crystal; space group; case; method; heat of solution of Se on C's site [eV]; heat of solution of Se on C's site at saturation [eV]; change of volume by one atom of Se on C's site [Å³]
ZrAl4C4; P-3m1, trigonal; dilute Se impurity; DFT-r2SCAN; -0.84; 0.67; 13.1
Zr2AlC MAX phase; -; dilute Se impurity; DFT-r2SCAN; -0.92; 2.21; 12.5